Computed values

intermetallic TaRuRhNi in Pmmm
functional: MACE-MPA-0 (machine-learned potential)
lowest optical phonon frequency at Γ (imaginary shown as negative): 107.6 cm-1

intermetallic Sc2Co3Ga in R-3m, uniaxial strain ε = +1% along [1-100]
functional: PBEsol
lowest optical phonon frequency at Γ (imaginary shown as negative): 95.84 cm-1